First-principles data

Formula  Space group  Functional  Formation energy [eV/atom]
Cs4BiAsSb4  Fmm2, #42  PET-MAD-S 1.6 (machine-learned potential)  -0.52
Ti4W  I4/m, #87  DFT-PBEsol  0.02